{"formula": "trigonal KCu4S4", "sg": "P-3m1", "xc": "r2SCAN", "mean atomic volume [Å^3/atom]": 17.9}